{"formula": "C10H4ClMnO4S", "sg": "P-1", "xc": "hybrid DFT (HSE06)", "calculated band gap [eV]": 3.18}
{"formula": "TaS2Br2", "sg": "P-1", "xc": "hybrid DFT (HSE06)", "calculated band gap [eV]": 2.40}
{"formula": "SmRbP4O12", "sg": "C2/c", "xc": "DFT (r2SCAN)", "remark": "4f levels left out", "calculated band gap [eV]": 6.26}
{"formula": "Li2HfBr6", "sg": "P-31c", "xc": "hybrid DFT (HSE06)", "calculated band gap [eV]": 4.32}